Calculated properties

According to DFT (PBEsol), ordered PtSe$_{0.75}$S$_{0.25}$ [#121] has a shear modulus (Hill average) of 25.14 GPa, a Young's modulus (Hill average) of 70.69 GPa, a highest zone-centre vibration of the computed cell of 381.8 cm⁻¹, an energy of mixing from PtS and PtSe in the P42/mmc structure of 14.65 meV/atom and a Poisson's ratio (Hill average) of 0.406.
At the PET-OMAD-S (machine-learned potential) level, SnCdPAs [#24] shows a shear modulus (Hill average) of 26.68 GPa, a Young's modulus (Hill average) of 69.38 GPa, a Poisson's ratio (Hill average) of 0.300, a longitudinal speed of sound in a polycrystal of 4.205 km/s, a transverse speed of sound in a polycrystal of 2.246 km/s and an elastic Debye temperature of 250.7 K.
At the PET-OMat-S (machine-learned potential) level, tantalum tungsten vanadium phosphide (TaW$_{2}$VP$_{4}$) [#187] shows a shear modulus (Hill average) of 134.8 GPa, a Young's modulus (Hill average) of 331.0 GPa, an elastic constant C11 of 314.4 GPa, an elastic constant C12 of 107.4 GPa, an elastic constant C13 of 142.5 GPa and an elastic constant C33 of 447.2 GPa.
According to SevenNet-l3i5 (machine-learned potential), Ag2MgSiTe4 [I-42m] has a shear modulus (Hill average) of 11.28 GPa, a Young's modulus (Hill average) of 30.70 GPa, an elastic constant C11 of 47.83 GPa, an elastic constant C12 of 33.78 GPa, an elastic constant C13 of 30.71 GPa and an elastic constant C33 of 46.17 GPa.
At the SevenNet-l3i5 (machine-learned potential) level, La4SnGe3 [Cm] shows a shear modulus (Hill average) of 21.20 GPa, a Young's modulus (Hill average) of 56.47 GPa, a highest zone-centre vibration of the computed cell of 150.5 cm⁻¹, an energy of mixing from LaSn and LaGe in the Cmcm structure of 20.82 meV/atom, a Poisson's ratio (Hill average) of 0.332 and a longitudinal speed of sound in a polycrystal of 3.602 km/s.
At the PET-OMAD-S (machine-learned potential) level, hafnium zirconium ruthenium phosphide (HfZrRu$_{2}$P$_{2}$) [#115] shows a shear modulus (Hill average) of 22.54 GPa, a Young's modulus (Hill average) of 64.57 GPa, an elastic constant C11 of 193.1 GPa, an elastic constant C12 of 136.4 GPa, an elastic constant C13 of 144.7 GPa and an elastic constant C33 of 188.3 GPa.
According to PET-MAD-S 1.6 (machine-learned potential), In$_{2}$AgPSe$_{2}$ [#119] has a shear modulus (Hill average) of 17.81 GPa, a Young's modulus (Hill average) of 48.01 GPa, an elastic constant C11 of 82.24 GPa, an elastic constant C12 of 29.17 GPa, an elastic constant C13 of 44.88 GPa and an elastic constant C33 of 70.46 GPa.
At the MACE-MPA-0 (machine-learned potential) level, the V-Ru-Ni-Sn compound V$_{2}$RuNiSn$_{2}$ [#122] shows a shear modulus (Hill average) of 36.17 GPa, a Young's modulus (Hill average) of 99.88 GPa, an elastic constant C11 of 212.7 GPa, an elastic constant C12 of 108.1 GPa, an elastic constant C13 of 101.8 GPa and an elastic constant C33 of 206.1 GPa.
According to PET-MAD-S 1.6 (machine-learned potential), rubidium tin gallium fluoride (RbSnGaF$_{6}$) [#1] (remark: doubtful) has a shear modulus (Hill average) of 14.08 GPa, a Young's modulus (Hill average) of 34.96 GPa, a Poisson's ratio (Hill average) of 0.241, a longitudinal speed of sound in a polycrystal of 3.048 km/s, a transverse speed of sound in a polycrystal of 1.780 km/s and an elastic Debye temperature of 232.7 K.
At the DFT (PBEsol) level, Tl$_{3}$CuAs$_{2}$Se$_{2}$ [#115] shows a shear modulus (Hill average) of 18.25 GPa, a Young's modulus (Hill average) of 48.85 GPa, an elastic constant C11 of 82.03 GPa, an elastic constant C12 of 28.36 GPa, an elastic constant C13 of 42.80 GPa and an elastic constant C33 of 62.55 GPa.
At the MACE-MPA-0 (machine-learned potential) level, Sn$_{4}$Sr$_{4}$As$_{3}$P [#8] shows a shear modulus (Hill average) of 16.34 GPa, a Young's modulus (Hill average) of 41.89 GPa, a highest zone-centre vibration of the computed cell of 179.7 cm⁻¹, a Poisson's ratio (Hill average) of 0.282, a longitudinal speed of sound in a polycrystal of 3.207 km/s and a transverse speed of sound in a polycrystal of 1.767 km/s.
At the PET-OMat-S (machine-learned potential) level, scandium titanium gallium carbide (Sc$_{2}$TiGaC) [#123] shows a shear modulus (Hill average) of 88.79 GPa, a Young's modulus (Hill average) of 211.0 GPa, an elastic constant C11 of 247.0 GPa, an elastic constant C12 of 24.39 GPa, an elastic constant C13 of 51.80 GPa and an elastic constant C33 of 269.1 GPa.
At the PET-MAD-S 1.6+D3(BJ) (machine-learned potential) level, Sn$_{2}$GeSiO$_{8}$ [#65] shows a shear modulus (Hill average) of 128.9 GPa, a Young's modulus (Hill average) of 328.4 GPa, a Poisson's ratio (Hill average) of 0.274, a longitudinal speed of sound in a polycrystal of 8.091 km/s, a transverse speed of sound in a polycrystal of 4.514 km/s and an elastic Debye temperature of 690.0 K.
According to rVV10, Sn$_{2}$Ge$_{3}$SeTe$_{4}$ [#160] has a shear modulus (Hill average) of 19.24 GPa, a Young's modulus (Hill average) of 48.45 GPa, an elastic constant C11 of 77.36 GPa, an elastic constant C12 of 19.66 GPa and an elastic constant C13 of 21.90 GPa.
According to PET-OMat-S (machine-learned potential), the Hf-Cr compound Hf$_{4}$Cr [#87] has a shear modulus (Hill average) of 25.03 GPa, a Young's modulus (Hill average) of 69.28 GPa, an elastic constant C11 of 137.0 GPa, an elastic constant C12 of 76.83 GPa, an elastic constant C13 of 78.54 GPa and an elastic constant C33 of 152.2 GPa.
According to PET-OMAD-S (machine-learned potential), Al$_{2}$Ag$_{2}$STe$_{2}$Se [#5] has a shear modulus (Hill average) of 16.82 GPa, a Young's modulus (Hill average) of 44.44 GPa, a highest zone-centre vibration of the computed cell of 390.8 cm⁻¹, an energy of mixing from Ag2Al2STe3 and Ag2Al2SSe3 in the C2 structure of 10.45 meV/atom, a Poisson's ratio (Hill average) of 0.321 and a longitudinal speed of sound in a polycrystal of 3.523 km/s.